## monoclinic Ta$_2$GeP (space group Pc)
OFR2 results
remark: doubtful: the cell and its end members may not have kept one structure
energy of mixing from TaGe and TaP in the I41md structure: 15.05 meV/atom

## monoclinic Ta$_4$GeP$_3$ (space group C2)
MACE-MPA-0 (machine-learned potential) results
remark: doubtful: the cell and its end members may not have kept one structure
energy of mixing from TaGe and TaP in the I41md structure: 24.31 meV/atom